An O atom (bonded to 3 In; 3.69 Å from the defect) at an O vacancy (charge 0; the missing O was bonded to 3 In; nearest metals In at 1.4 Å, In at 2.1 Å, In at 2.2 Å, In at 3.2 Å and In at 3.6 Å) in amorphous In-Ga-Zn oxide (In:Ga:Zn = 10:1:1) was studied in r2SCAN meta-GGA (remark: not checked against measurements; a learned potential made the glass; with the core hole its sign may differ), where its O 1s binding energy shift in the initial-state approximation, relative to the O mean in the pristine film equals 0.05 eV and its O 1s BE shift (initial state only, same atom, defective minus pristine) equals 0.04 eV.
Within transition-state theory on HSE06-D3(BJ)//r²SCAN+rVV10, the reaction [CH3O3S]* + MoCl5 → Cl* + [CH3O3S]MoCl4 at a full inhibitor layer of methanesulfonic acid (bound by MeSO3H + OH* → CH3SO3* + H2O; 3.4 per nm²) on amorphous SiO₂ film surface with an areal OH density of 4.1/nm² (10 Pa gas pressure, 1.45 nm² cell) (remark: not checked against measurements; one patch of a glass that a learned potential made; the slab has a lower form; with estimated vibrations) is found to have a log10 k_des (k_des in s⁻¹) for the gaseous product at 400 °C of 12.4.
the Au vacancy on Al/Au-terminated fluorite AuAl2(110) (ideal cut) was studied in r2SCAN meta-GGA (remark: this method missed its lab check on pure metals' adatoms; its lowest form is Al vacancy plus Al on Au's site; a lower path may exist; may depend on the cell's size; this ideal face wouldn't be stable in equilibrium), where its energy barrier to migration parallel to [1̄10] equals 0.97 eV, its Arrhenius activation energy for diffusion (formation + migration) in direction [1̄10], stoichiometric material at 300 °C equals 2.20 eV, its E_saddle (along [1̄10], relative to the unreconstructed defect) equals 0.94 eV, its E_m⊥, migration barrier perpendicular to the [1̄10] direction equals 1.74 eV, its Q_⊥ (E_f + E_m) for diffusion perpendicular to [1̄10], stoichiometric crystal at 300 °C equals 2.97 eV and its energy barrier for migration transverse to [1̄10] from the lowest metastable minimum on the path equals 1.71 eV.
the gas-phase dissociative electron attachment e⁻ + SiI(OMe) → SiI⁻ + OCH3 was studied in B2GP-PLYP-D3(BJ)//ωB97X-D3(BJ) (remark: not checked against measurements), where its E_th (thermochemical, 0 K) equals 3.22 eV.
An O atom (bonded to 1 Si at 1.61 Å and 1 Al at 1.74 Å with an angle of 168°; 3.3 Å from the defect's centre; 1.2 Å into the amorphous Al2O3 from the interface) at a Si dangling bond (backed by three Si) (charge 0; spin moment 1 μB; 0.6 Å into the Si from the interface) in a stack of Al₂O₃ layer on the (001) surface of silicon was studied in r²SCAN ΔSCF on HSE06 geometries (remark: atoms' shifts narrowly missed their lab check; one small model of the interface; the mean of any spin-split line), where its O 1s XPS peak shift toward higher binding energy from the average position inside the amorphous Al₂O₃ before the defect is introduced equals -1.07 eV.
Within TASK on r²SCAN geometries, the F-43m phase of SiGe with P-for-Si substitution at 6.25% of the Si positions (doping level 1.5×10²¹ cm⁻³) (long-range-ordered alloy, regularly spaced neutral dopants, constrained to the pristine r2SCAN cell, no SO coupling) (remark: the same calculation in HSE06 missed its lab check) is found to have a computed doping-induced band gap change between the host-like band edges of -0.018 eV.
Within HSE06 on r²SCAN geometries, the F-43m phase of SiGe with B-for-Ge substitution at 6.25% of the Ge positions (doping level 1.5×10²¹ cm⁻³) (long-range-ordered alloy, regularly spaced neutral dopants, constrained to the pristine r2SCAN cell, no SO coupling) (remark: not checked against measurements) is found to have a distance of E_F below the VB edge of 0.438 eV and a depth of the Fermi level below the CBM of 1.462 eV.
An interstitial W atom (Wᵢ) in monoclinic HfO₂ was studied in HSE06 hybrid DFT, where its r_min(W–O), charge state q = 0 equals 2.10 Å.
MoCl₂(ads) → MoCl(ads) + Cl(ads) on Mo(110) at a C precoverage of 5.3 nm⁻² (slab area 1.12 × 10⁻¹⁴ cm² per cell) was studied in RPBE//rev-vdW-DF2 (remark: this method puts whole depositions too far uphill; the surface itself rearranges; the layer rearranges into a higher form than its reference, and a lower one may exist; the layer has a lower arrangement that the search missed), where its energy of reaction with all species adsorbed separately equals -1.05 eV.
Ag₂LiGe in Fm3̄m, #225 was studied in r2SCAN meta-GGA (remark: not checked against measurements), where its area fraction of open FS sheets equals 94 % and its fraction of the total Fermi surface area in closed hole pockets equals 6 %.
Within r²SCAN+rVV10, the reaction [C5H7O2]* + Mo(NtBu)2(NMe2)2 → NMe2* + [C5H7O2]Mo(NtBu)2(NMe2) (Mo(NtBu)2(NMe2)2 = bis(tert-butylimido)bis(dimethylamido)molybdenum) at a full inhibitor layer of acetylacetone (enol) (bound by Hacac + NH2* → C5H7O2* + NH3; 3.4 per nm²), less one molecule per cell, on a-Si₃N₄ with 4.3 NH₂/nm² and 4.3 NH/nm² (1.16 nm² of surface per supercell) (remark: not checked against measurements; crowded by its periodic images; from a constrained structure, not a true saddle; its edge-sharing tetrahedra may be unusually reactive; one patch of a glass that a learned potential made; the slab has a lower form) is found to have an activation energy from the adsorbed state of 4.45 eV.
the reaction CH3NC(CH2)O* + O* → CH3NC(CH)O* + OH* on Ru(10-11) was studied in RPBE//rev-vdW-DF2 (remark: not checked against measurements), where its energy of reaction with all species adsorbed separately equals 0.34 eV.
Within HISS, N_O in a-InGaZnO₄ (at an O site originally bonded to Ga at 1.92 Å, Zn at 2.00 Å, Ga at 2.11 Å, In at 2.25 Å) (remark: a learned potential made the glass; not checked against measurements, and a related check on crystals missed; one site in one model) is found to have a (+/−) thermodynamic transition level below the conduction band edge of 1.42 eV and a (+/−) thermodynamic transition level above the valence band edge of 1.89 eV.
the gas-phase dissociation AlH(OMe)⁺ → AlH + OCH3⁺ (rearranged) was studied in ωB97M-V//ωB97X-D3(BJ) (remark: not checked against measurements), where its fragmentation energy at 0 K equals 3.70 eV.
the aqueous cleavage of the Si-N bond of Si(CH3)3-NHSiH3 (a cluster model of SiCN) by water (helped by H3PO4) (3 further explicit waters, etchant at 1 mol/L, direct path with no adduct) was studied in r²SCAN-D4/SMD//B3LYP-D4 (remark: this method missed its lab check; the change with temperature is unreliable; ωB97M-V's Si-N barriers are far below those from measured etch rates), where its log10 of the reaction rate per bond in 1/s from the Eyring equation at 80 °C with 1 M etchant equals 4.2 and its log10 of the reaction rate per bond in 1/s from the Eyring equation at 160 °C with 1 M etchant equals 4.0.
Within r²SCAN+rVV10, the reaction H(g) + Cl* → HCl(g) (abstraction by a radical) at a surface Si atom on Cl-covered Si(001)-2×1, strained by +1.5% in its plane (2.44 nm² cell) is found to have a transition-state interatomic distance of the H–Cl bond made in the reaction of 1.69 Å, a TS bond length of the Si–Cl bond that is cleaved of 2.21 Å and a lower bound on the imaginary vibrational wavenumber of the transition state of 692 1/cm.
a single Ru adatom at an A step (with a square microfacet) of Cu(111) was studied in transition-state theory on RPBE with r²SCAN+rVV10's prefactor (remark: the same calculation in r2SCAN+rVV10 missed its lab check on barriers; the adatom is metastable, as it's lower once it enters or rearranges the surface; only a scale, as the barrier is under 3 kT), where its k_terrace per path for hopping (T = 25 °C) equals 8.5e+10 s⁻¹, its k_terrace per path for hopping (T = 100 °C) equals 1.5e+11 s⁻¹, its k_terrace per path for hopping (T = 250 °C) equals 2.9e+11 s⁻¹ and its k_terrace per path for hopping (T = 400 °C) equals 4.1e+11 s⁻¹.
An ordered monolayer of the carboxylic acid C3H6O2 (R-COOH → RCOO* + H*, R = ethyl, H* on a surface anion) on WO₃(001) (monoclinic, clean surface) was studied in BEEF-vdW on rev-vdW-DF2 geometries (remark: not checked against measurements; a small difference, which magnifies errors; at one density or more, protons moved, so the layer isn't quite the equation's product), where its grafting energy per additional molecule between grafting densities of 1.84 and 3.69 nm⁻² (negative = favourable) equals -0.9 eV.
Within harmonic transition-state theory on optB88-vdW//rev-vdW-DF2, the reaction WOF4* + H* → WOF3* + HF* on W(110) (remark: the same calculation in rev-vdW-DF2 missed its lab check on barriers; the saddle is only one stage's, and another may be higher; a lower path, on which other bonds change too, may exist; DFT didn't follow the whole path) is found to have a log10 of the forward rate constant in site⁻¹ s⁻¹ at 200 °C and unit coverages of -8.6, a log10 of the forward rate constant in site⁻¹ s⁻¹ at 300 °C and unit coverages of -4.7, a log10 of the forward rate constant in site⁻¹ s⁻¹ at 400 °C and unit coverages of -2.0 and a log10 of the reverse rate coefficient in s⁻¹ per surface site at 300 °C, for unit coverages of the reacting species of 1.8.
Within r2SCAN meta-GGA, an In atom (bonded to 5 O; 2.65 Å from the defect) at interstitial H (charge +1; as a hydroxyl; nearest metals In at 2.6 Å, In at 2.7 Å, In at 2.7 Å, Zn at 2.8 Å and Ga at 3.2 Å) in amorphous In-Ga-Zn-O (In:Ga:Zn = 2:1:1) (remark: such values missed their lab check, which had only other elements; a learned potential made the glass) is found to have a ¹¹⁵In nuclear quadrupole coupling constant (C_Q) of -104 MHz and a η_Q of 0.82.
the reaction Rh(cod)(Cp)* → Rh(Cp)* + cod* on Rh(111) (cod: 1,5-cyclooctadiene) was studied in optB88-vdW//rev-vdW-DF2 (remark: the same calculation in rev-vdW-DF2 missed its lab check; DFT didn't follow the whole path), where its reaction barrier measured from the adsorbed reactant equals 1.58 eV and its energy of the activated complex relative to the reactant in the gas phase equals 0.08 eV.
F on O's site next to interstitial H in Si2N2O in Cmc21 (charge -1, spin 1/2, about Cs symmetry, nucleus: Si with 1 O at 1.64 Å and 3 N at 1.72 to 1.73 Å, 3.07 Å from the atom with the most spin, mean of 2 alike) was studied in r²SCAN on HSE06 geometries (remark: this charge is never the stable one; the isotropic part lacks core polarization), where its isotropic ²⁹Si hyperfine parameter A_iso equals -23.8 MHz and its anisotropic part b of the silicon-29 hyperfine interaction (where A∥ = a + 2b) equals -1.40 MHz.
Within LC-ωPBE-D3(BJ)/SMD//B3LYP-D4, the aqueous cleavage of the Si-Ge bond of Si(OSiH3)(GeH3)2-GeH3 (a cluster model of SiGe under its native oxide) by HF (3 additional explicit H₂O, etchant at 1 mol L⁻¹, associative reaction path) (remark: this method missed its lab check; ωB97M-V's barriers for Ge and SiGe are far above those from measured etch rates) is found to have an effective activation Gibbs energy at 25 °C (maximum rise above the lowest preceding minimum, reactants included) of 95.7 kJ mol⁻¹ and a log10 of the reaction rate per bond in 1/s from the Eyring equation at 25 °C with 1 M etchant of -4.0.
Ti replacing Ga (Ti_Ga) in beta-Ga₂O₃ (Ga_oct site, charge state +1, scattering by free carriers not included, isotropic average) was studied in HSE06 (partly with r²SCAN force constants) + T-matrix and Boltzmann transport (remark: the same calculation in r2SCAN missed its lab check on dopants that give free carriers; the defect's scattering is probably a little low; the change in the bonds probably reaches beyond the atoms calculated), where its phonon thermal conductivity at 300 K and a defect density of 1 × 10¹⁷ cm⁻³ equals 16.2 W/m-K, its 300 K lattice thermal conductivity at a defect density of 1E18 cm-3 equals 16.2 W/m-K, its 300 K lattice thermal conductivity at a defect density of 1E19 cm-3 equals 16.2 W/m-K, its 300 K lattice thermal conductivity at a defect density of 1E20 cm-3 equals 15.6 W/m-K and its κ_L at 300 K with 1 × 10²¹ defects/cm³ equals 12.4 W/m-K.
An ordered monolayer of the amine C18H39N (R-NH2 → RNH2*, R = octadecyl) on ZrO₂(1̄11) (monoclinic, clean surface) (packing density 4.51 molecules/nm², 2 per supercell) was studied in rev-vdW-DF2 (remark: this kind of calculation missed its lab check), where its height of the monolayer's topmost atom above that of the uncoated surface, excluding hydrogen atoms equals 18.7 Å.
Ga-O bond cleavage by HCl in aqueous solution in Ga(OH)₂(H₂O)-OIn(OH)₂(H₂O) (a cluster model for In, Ga, Zn or Sn oxides such as IGZO or ITO) (via initial addition of the incoming ligand to the metal, 1 M etchant as a preformed complex, 3 added explicit waters) was studied in B3LYP-D4/C-PCM (remark: this method missed its lab check; rough, as its top isn't a saddle; the metal has fewer neighbors than in many solids, so may react far more easily than its film; the metal may hold too few waters; ωB97M-V's barriers on metals are below measured ones; forms with a further bridge, which can be much lower, were left out), where its Gibbs free energy at 25 °C of the upper point relative to the lower point (points taken from the ωB97M-V barrier) equals 19.5 kJ mol⁻¹.
interstitial H in the +1 charge state bonded to N at a (101̄0) 180° domain wall in wurtzite-phase AlN (inversion domain boundary of zigzag IDB* type, charge state +1, wall area per defect 93 Å², wall advancing as a flat plane) was studied in HSE06 on r²SCAN+rVV10 geometries (remark: not checked against measurements), where its domain-wall motion barrier without the defect, for the same wall area equals 3.071 eV.
Ni(111) with adsorbed CH₃N(CH)CH₂CN(CH₃)CH₃ was studied in optB88-vdW//rev-vdW-DF2 (remark: the same calculation in rev-vdW-DF2 missed its lab check), where its formation energy relative to CH₄(g), NH₃(g) and H₂(g) equals 5.77 eV.
Within transition-state theory on r²SCAN-D4//PBE0-D3(BJ), the gas-phase reaction SnF4 + NH3 → SnF3(NH2) + HF (remark: not checked against measurements; the saddle lies below the separated products; the reactants first form a complex; the barrier from the reactants' complex may be much higher) is found to have a log10 k_eff (s⁻¹) per molecule at 100 Pa co-reactant pressure and 200 °C of 4.3, a log10 k_eff (s⁻¹) per molecule at 100 Pa co-reactant pressure and 300 °C of 4.1 and a log10 k_eff (s⁻¹) per molecule at 100 Pa co-reactant pressure and 400 °C of 3.9.
Within scalar-relativistic ωB97M-V, an isolated pair of neutral Na and Ca atoms (lowest electronic state found, relative to the separate atoms) (remark: not checked against measurements) is found to have an interaction energy at a separation of 0.9 Å of 88.06 eV, an interaction energy at a separation of 1 Å of 62.69 eV, an interaction energy at a separation of 1.1 Å of 44.41 eV, an interaction energy at a separation of 1.2 Å of 31.18 eV, an interaction energy at a separation of 1.3 Å of 21.96 eV and an interaction energy at a separation of 1.4 Å of 15.62 eV.
A Zn atom (bonded to 4 O and 1 H; to 5 O without the defect; 1.94 Å from the defect) at an O vacancy holding one H (charge +1; as H on metal; the missing O was bonded to 1 In and 2 Zn; nearest metals Zn at 1.9 Å, In at 2.0 Å, Zn at 2.0 Å, In at 3.2 Å and Zn at 3.3 Å) in non-crystalline In-Zn oxide of metal composition In:Zn = 1:2 was studied in r2SCAN meta-GGA (remark: such values missed their lab check; a learned potential made the glass), where its zinc-67 quadrupolar coupling C_Q equals -10.4 MHz and its η_Q equals 0.79.
Diffusion of interstitial Cu in MoP in P6̄m2, #187 was studied in r2SCAN meta-GGA, where its Bader charge of Cu in the lowest-energy configuration equals -0.30 e, its μ(Cu) in the lowest-energy state equals 0.0 μ_B, its relaxation volume in the lowest-energy state equals 12.9 Å^3, its shortest Cu–P interatomic distance in the most stable configuration equals 2.08 Å and its shortest Cu–Mo interatomic distance in the most stable configuration equals 2.54 Å.